Computed values

[DFT-r2SCAN] one added water molecule (whole or as two hydroxyls) in amorphous In-Zn oxide (In:Zn = 1:3) (remark: a learned potential made the glass; not checked against measurements, and a related check on crystals missed; the sites that gave a value needn't be typical): site-to-site standard deviation beside voids of the dissociated-minus-intact energy (two hydroxyls minus whole molecule) = 0.13 eV